Calculated properties

| Compound | System | Theory | Remark | Result |
|---|---|---|---|---|
| thermal ALD of NiSi on Ni/Si-terminated NiSi(010) (axes b < a < c) from Ni(EtCp)2, then SiH4, then H2 | doses: 10 Pa for 2 s then 100 Pa for 10 s then 100 Pa for 10 s, with 5 s purges | a mean-field microkinetic model on rev-vdW-DF2 (worse than guessing on published processes) | this model missed its lab check; growth from the precursor alone may be false; the model has no sink for the precursor's carbon, so any that stays limits growth; no growth of NiSi, with solid SiC favoured; that may be false, as this functional puts deposition too far uphill | net Ni growth per cycle (200 °C) 0.084 atoms/nm²; net Si growth per cycle (200 °C) 0.17 atoms/nm²; net Ni growth per cycle (300 °C) 0.015 atoms/nm²; net Si growth per cycle (300 °C) 0.031 atoms/nm² |
| thermal ALD of Ni on Ni(111) from Ni(tmeda)Cl2, then NH3, then H2 | doses: 10 Pa for 2 s then 100 Pa for 10 s then 100 Pa for 10 s, with 5 s purges, tmeda: tetramethylethylenediamine | a mean-field microkinetic model on rev-vdW-DF2 (worse than guessing on published processes) | this model missed its lab check; the model has no sink for the precursor's carbon, so any that stays limits growth; no growth of Ni; that may be false, as this functional puts deposition too far uphill | net Ni growth per cycle (100 °C) 0.00 atoms/nm² |